Calculations on the ligand transfer F* + HBr → Br* + HF, which hands Br to a top La atom (originally bonded to 9 F) on LaF3(0001) facet (1.33 nm² cell) with r2SCAN+rVV10 (remark: this method missed its lab check on barriers; a lower path may exist) yield an E(TS) − E(adsorbed state) of 0.06 eV, an energy of the TS referenced to the separated reactants of -0.45 eV and a transition-state energy relative to the adsorbed products of 0.34 eV.
With RPBE//r2SCAN+rVV10, we obtain for the ligand transfer Cl* + Zn(C2H5)2 → C2H5* + ZnCl(C2H5), which hands C2H5 to a top Ga atom (originally bonded to 3 N and 2 Cl) on GaN(0001), with three Cl for every four top Ga atoms (1.05 nm² cell) (remark: r2SCAN+rVV10 missed its lab check on barriers; the polar slab has an unscreened field) an E_TS − E_IS of 1.69 eV, an energy of the TS referenced to the separated reactants of 1.99 eV, a transition-state energy relative to the adsorbed products of 0.81 eV and a largest cumulative energy rise from any state to a later one on the reaction and desorption pathway of 1.99 eV.
Calculations on the reaction OH* → O* + H* (decomposition of an adsorbed fragment; the group's H moves to a surface Si atom that is two bonds from its site, and its O atom bonds to a surface Ge atom that is bonded to its site) at the two atoms of one dimer (Si-OH and Si-H) on otherwise clean Si0.5Ge0.5(001)(2×1) of an unrelaxed epilayer lattice-locked to silicon, −2.0% biaxial strain (2.36 nm² cell) with RPBE//r2SCAN+rVV10 (remark: r2SCAN+rVV10 missed its lab check on barriers; one random arrangement of the alloy) yield an E_a of 1.44 eV and an energy barrier of the reverse step of 1.03 eV.
With RPBE//r2SCAN+rVV10, we obtain for the reaction O-H* + Si2Cl6 → O-Si(SiCl3)Cl2* + HCl (first ligand exchange; SiCl3 = trichlorosilyl) on low-quartz SiO2(0001) with 9.7 geminal silanols per nm² (1.44 nm² cell) (remark: r2SCAN+rVV10 missed its lab check on barriers; a higher saddle may lie on the way; the saddle covers only part of the step) a barrier height referenced to the adsorbed state of 1.49 eV, an apparent barrier referenced to separated reactants of 1.96 eV, an energy barrier of the reverse surface reaction, from adsorbed products of 1.15 eV and a max(E_j − E_i) over all states i and later states j of the reaction path, including the desorbed state of 1.96 eV.
With HSE06-D3(BJ)//r2SCAN+rVV10 with a ωB97M-V cluster correction, we obtain for the reaction GaCH3(g) + H* → GaH(CH3)* (insertion in a surface bond) at a surface Ge atom on H-covered Ge(111) (1.25 nm² cell) (remark: not checked against measurements) a barrier height referenced to the adsorbed state of 1.11 eV, an apparent barrier referenced to separated reactants of 0.74 eV, an energy barrier of the reverse step of 2.10 eV and a ΔE‡_overall, largest rise from any state to a subsequent one of 1.11 eV.
Calculations on the reaction H* + H* → H2(g) (recombinative desorption) at two bonded surface atoms (Ga-H and N-H) on otherwise clean GaN(10-10), with one Si atom in the nearest like top site that isn't bonded to the site (1.32 nm² cell) with ωB97M-V//r2SCAN+rVV10 (remark: r2SCAN+rVV10 missed its lab check on barriers) yield an E_a of 2.68 eV and an energy barrier of the reverse surface reaction, from adsorbed products of 0.85 eV.
With HSE06-D3(BJ)//r2SCAN+rVV10, we obtain for the reaction O-H* + Ge2H6 → O-GeH3* + GeH4 (first ligand exchange; GeH3 = germyl) on hydroxylated α-Al2O3(0001), with 15.3 bridging OH per nm² (1.37 nm² cell) (remark: r2SCAN+rVV10 missed its lab check on barriers) an E_act (adsorbed reactants → TS) of 1.88 eV, an E(TS) − E(separated reactants) of 1.36 eV, a reverse energy barrier from the product state before desorption of 1.60 eV and an overall barrier E_b (biggest climb from any state to a downstream state, up to and including desorption) of 1.88 eV.
Calculations on the reaction S-S + H2 → S-H + H-S of one molecule with one S-S bond in amorphous phase of GeS2 (mean over 2 typical bonds) with r2SCAN on r2SCAN+rVV10 geometries (remark: barely checked against measurements; a learned potential made the glass; probably about 0.2 eV too low, to judge by coupled cluster on molecules; many such bonds gave no path) yield an activation barrier ΔE‡ referenced to the molecule's most stable precursor state at the bond of 2.02 eV.
With HSE06-D3(BJ)//r2SCAN+rVV10, we obtain for the reaction GeH4(g) → GeH3* + H* (dissociative adsorption; GeH3 goes to the C atom and H to the Si atom) at two bonded surface atoms (bare Si and bare C) on (11-20) surface of 4H-SiC with H adsorbed on the remaining sites (1.07 nm² cell) (remark: r2SCAN+rVV10 missed its lab check on barriers) an E_act (adsorbed reactants → TS) of 0.22 eV, an E(TS) − E(separated reactants) of -0.32 eV, an E_a (reverse) of 2.45 eV and an effective activation barrier E_eff (maximum height of any state above any preceding state) of 0.22 eV.
Calculations on the ligand transfer F* + HI → I* + HF, which hands I to a top In atom (originally bonded to 6 F) on InF3(01-12) facet (1.17 nm² cell) with r2SCAN+rVV10 (remark: this method missed its lab check on barriers) yield an E(TS) − E(adsorbed state) of 0.21 eV, an energy of the TS referenced to the separated reactants of -0.24 eV and a transition-state energy relative to the adsorbed products of 0.91 eV.
Calculations on the ligand transfer F* + Al(CH3)3 → CH3* + AlF(CH3)2, which hands CH3 to a top Hf atom (originally bonded to 5 F and 3 O; already with 1 CH3 in place of as many F) on fluorinated (-111)-oriented slab of monoclinic HfO2 with 18.3 × 10¹⁴ fluorine atoms per cm² (1.31 nm² cell) with r2SCAN+rVV10 (remark: this method missed its lab check on barriers; a higher saddle may lie on the way; a surface atom is also pulled from its site; the starting surface has a lower form; the surface is metastable, as it has a lower form) yield an E(TS) − E(adsorbed state) of 0.83 eV, an energy of the TS referenced to the separated reactants of 0.01 eV and a transition-state energy relative to the adsorbed products of 1.47 eV.
Calculations on the reaction OH* + EtOH → OEt* + H2O (surface group's replacement) on a-InGaZnO4 at a surface coverage of 6.9 OH/nm² (1.16 nm² cell) with RPBE//r2SCAN+rVV10 (remark: not checked against measurements; one patch of a glass that a learned potential made; the barrier may be largely the molecule's release from another site) yield an E_act (adsorbed reactants → TS) of 0.45 eV, an E(TS) − E(separated reactants) of 0.74 eV, a reverse energy barrier from the product state before desorption of 0.36 eV and an overall barrier E_b (biggest climb from any state to a downstream state, up to and including desorption) of 0.74 eV.